Simulation summary

- Au₃PdSb (P2/m, No. 10): PBEsol mean distance from the Pd site to its 11 nearest neighbours 2.936 Å
- Be₂PdZnAl₂ (Pm, No. 6): PBE mean distance from the Pd site to its 11 nearest neighbours 2.564 Å